Compound, Space group, System, Theory, Result
Ac4SbS3, C2/m, -, r2SCAN, magnetic moment 0.0 μ_B/atom
Tl2Pb2O3, I213, -, rev-vdW-DF2, ρ 8.41 g cm⁻³; energy above the convex hull of competing phases 76 meV/atom
omeiite (OsAs2), Pnnm, carriers: electrons, "full matrix elements in PBEsol, on HSE06's bands", electron mobility calculated with full electron–phonon matrix elements 84 cm2/V·s
Ga8Mg3Se9S6, P1, (10-1) face, r2SCAN, surface energy γ 0.5 J m-2